Computed values

r²SCAN predicts that FeLaSr2O6 [Fm-3m] (constrained to the Ba2LaFeO6 lattice) (remark: without LO-TO splitting) has a maximum zone-center phonon frequency (no LO-TO splitting) of 710 cm⁻¹.

r²SCAN predicts that Pt2Ru4MoTa [I4/mmm] (remark: without LO-TO splitting) has a maximum zone-center phonon frequency (no LO-TO splitting) of 248 cm⁻¹.

HSE06 predicts that Ni2Cr [Immm] (constrained to the MoNi2 lattice) (remark: without LO-TO splitting) has a maximum zone-center phonon frequency (no LO-TO splitting) of 232 cm⁻¹.

PET-OMat-S (machine-learned potential) gives LaAg2HgSi [I4mm] (remark: without LO-TO splitting) a maximum zone-center phonon frequency (no LO-TO splitting) of 258 cm⁻¹.